Simulation summary

silver rhenium oxide AgReO4 (space group I41cd, tetragonal); r²SCAN; formation energy: -1.4 eV/atom; vs measured: AgReO4 (I41/a): formation enthalpy = -176 kcal/mol, or -1.27 eV/atom (298 K)